First-principles data

BeHgS2 [P-4m2, No. 115] by rMGGAC => hole mass (harmonic mean over directions) 0.436 m_e